Computed values

Compound & Symmetry & Case & Theory & Remark & Result \\
\hline
bilayer of H-MoSeTe (Te-Mo-Se from the bottom) on H-MoSeTe (Se-Mo-Te from the bottom) in AbA AcA stacking & - & sites lettered from the bottom, anions in capitals & HSE06-D3(BJ) on r2SCAN+rVV10 geometries & not checked against measurements; sensitive to the layer spacing, which this method didn't relax & energy relative to AbA BaB stacking 176.07 meV per unit cell \\
monoclinic HfO₂(001) hydroxylated to 7.6 bridged OH groups/nm² & - & C atom (in C4H12HfN2; bonded to 3 H and N; one of 4 alike) of the adsorbed product of the step O-H* + O-Hf(NMe2)3* → (O)2Hf(NMe2)2* + HNMe2 (earlier: Hf(NMe2)4 binds at O-H and loses NMe2 as HNMe2), coverage 0.95 per nm² & r2SCAN+rVV10 & the product may have lower forms & shortest bond length C-H 1.09 Å; longest bond length C-H 1.10 Å; bond length C-N 1.47 Å; height above the adsorbate-free surface's top heavy atom 2.3 Å \\
the aqueous cleavage of the Si-Si bond of SiH2(SiH3)-SiH3 (a cluster model of silicon) by OH⁻ & - & 4 further explicit waters, etchant at 1 mol/L, associative path & ωB97M-V/SMD//B3LYP-D4 & this method missed its lab check & Gibbs energy of the reactant complex relative to the separated reactants (25 °C) 27.1 kJ/mol; Gibbs energy of the first transition state relative to the separated reactants (Si-O forms, 25 °C) 45.8 kJ/mol; Gibbs energy of the first intermediate relative to the separated reactants (adduct, 25 °C) 33.8 kJ/mol; Gibbs energy of the second transition state relative to the separated reactants (Si-Si breaks, 25 °C) 48.1 kJ/mol; Gibbs energy of the second intermediate relative to the separated reactants (with the bond broken and a new group on the center, 25 °C) 33.5 kJ/mol; Gibbs energy of the third transition state relative to the separated reactants (H transfer, 25 °C) 39.0 kJ/mol \\
gas-phase reaction CF2C(OH)CHC(CF3)OH → CF3C(O)CHC(CF2)OH + H & - & - & r2SCAN-D4//PBE0-D3(BJ) & not checked against measurements & reaction enthalpy at 298 K 262.0 kJ/mol \\
one P atom on free-standing monolayer 1H-WSe2 with two Se vacancies, one in each face and as close as they can be & - & - & r2SCAN+rVV10 & barely checked against measurements & binding energy (at its deepest site, against the free atom, positive if bound) 4.62 eV; energy relative to an adatom on the pristine sheet (at its deepest site) -4.24 eV \\
TiSi₂ & Fddd & Sb_Ti & r2SCAN & - & Bader charge of Sb -0.05 e; magnetic moment of Sb 0 μB; relaxation volume 13.5 Å³; shortest Sb-Si distance 2.74 Å; shortest Sb-Ti distance 3.17 Å \\
fluorinated rutile SnO₂(110) surface with F coverage of 9.3 nm⁻² & - & reaction Sn(dmae)* + 3 F* → Sn vacancy + SnF3(dmae)(g) (dmae = 2-dimethylaminoethoxide) at a top Sn atom (originally bonded to 5 O and 1 F), 1.29 nm² cell & rev-vdW-DF2//r2SCAN+rVV10 & not checked against measurements; a ligand is more a radical than an anion; a state may be metastable; its electronic state is in doubt; sensitive to the slab's thickness & desorption energy of the etch product 4.96 eV \\
reaction Ru(CH2CHCHCH2)(PhEt)(g) + 4 HCHO(g) → Ru(s) + 6 C2H2(g) + 4 CO(g) + 6 H2(g) & - & PhEt: ethylbenzene & optB88-vdW//rev-vdW-DF2 & this method missed its lab check, putting depositions too far uphill & electronic reaction energy 15.02 eV; reaction free energy with each gas at 1 bar (200 °C) 5.70 eV; reaction free energy with each gas at 1 bar (300 °C) 4.10 eV; reaction free energy with each gas at 1 bar (400 °C) 2.48 eV \\
H-Ge(110) surface with each top Ge atom singly terminated & - & etch step (*Ge)(*GeH)2Ge• + Cl2(g) → (*Ge)(*GeH)2GeCl + Cl(g) (the dangling bond taking Cl from Cl2), 1.36 nm² cell & HSE06-D3(BJ)//r2SCAN+rVV10 & its k-points omit Γ, so the gap may be too wide & computed gap of the thin slab with its surface states (before the step) 1.14 eV; highest occupied level of the slab (before the step, relative to vacuum) -5.04 eV; lowest unoccupied level of the slab (before the step, relative to vacuum) -3.90 eV \\
paired Co_W and O_Se substitutionals at adjacent sites in free-standing monolayer 2H-WSe₂ & - & - & rev-vdW-DF2 & a lower bound, as the guest's own compounds aren't counted; not checked against measurements & formation energy when neutral (W-rich, with Co from hcp Co and O from O2 gas) 0.09 eV; formation energy when neutral (Se-rich, with Co from hcp Co and O from O2 gas) -0.65 eV \\
IrO₂ & P4₂/mnm & tin diffusing by the vacancy mechanism, on Ir's site, paired with a vacancy of Ir & RPBE on r2SCAN geometries & not checked against measurements; a structure wasn't relaxed in its final electronic state; activation energies built on it missed their lab check & migration barrier (in all three dimensions) 4.11 eV; top of the highest hop in which the guest moves (above the lowest guest-vacancy pair) 2.95 eV \\
amorphous 3:1:1 indium-gallium-zinc oxide & - & In atom (bonded to 4 O; to 5 O without the defect; 2.57 Å from the defect) at an O vacancy holding one H (charge +1; as H on metal; the missing O was bonded to 4 In; nearest metals In at 2.1 Å, In at 2.2 Å, In at 2.6 Å, In at 2.6 Å and In at 3.7 Å) & r2SCAN & such values missed their lab check, which had only other elements; a learned potential made the glass & quadrupole coupling C_Q of ¹¹⁵In 278 MHz; field-gradient asymmetry η 0.78 \\
clean amorphous InGaZnO₄ after replacing O with 2 F at 3.4 nm⁻² & - & recoil ejection of ZnF from the surface, kick along the outward normal to the group ZnF as a whole with ligands that it shared with its neighbours, which has 2 Zn-O, 2 Zn-F and 1 F-Ga bonds to the surface and whose Zn lies 1.20 Å below the highest atom, 1.16 nm² cell at 0 K & r2SCAN & a learned potential made the glass & mean length of its Zn-O bonds to the surface (before the kick) 1.98 Å; mean length of its Zn-F bonds to the surface (before the kick) 2.07 Å; length of its F-Ga bond to the surface (before the kick) 1.88 Å; Zn-F bond length within the group (before the kick) 1.97 Å; total Bader charge of the group (before the kick) 0.70 e; Bader charge of the kicked Zn (before the kick) 1.42 e \\
O-deficient site (V_O) with added F close to the a-SiO₂/a-InGaZnO₄ interface & - & 2.2 Å into the amorphous InGaZnO4 from interface 1 & HSE06 & one site in one model; a lower structure may be missing; not checked against measurements & binding energy (positive if bound) relative to interstitial F 5.1 Å into the amorphous InGaZnO4 (Fermi level at the VBM of amorphous InGaZnO4) 2.15 eV; binding energy (positive if bound) relative to interstitial F 5.1 Å into the amorphous InGaZnO4 (Fermi level at mid-gap of amorphous InGaZnO4) 2.15 eV \\
Ru₂Al₃ & I4/mmm & magnesium diffusing by the vacancy mechanism, on Ru's site, paired with a vacancy of Ru, rich limits set by the pure elements or spontaneous vacancies, ignoring other compounds & r2SCAN & this method missed its lab check; an upper bound; diffusion in real samples may be far faster & activation energy of diffusion with equilibrium vacancies (Ru-rich) 5.48 eV; activation energy of diffusion with equilibrium vacancies (Al-rich) 3.56 eV \\
α-SnO & - & Na_Sn–Hᵢ complex, charge 0 & r2SCAN & such values missed their lab check & initial-state O 1s binding-energy shift from the perfect crystal (one atom 4.6 Å from the defect's centre) -0.16 eV \\